First-principles data

Y4Ag4Se3STe4 in Pm
functional: B3LYP
remark: doubtful: it includes the strain energy of another functional's geometry
YAgSeTe–YAgSTe mixing energy (R$\bar{3}$m endmembers as reference): 3.029 meV per atom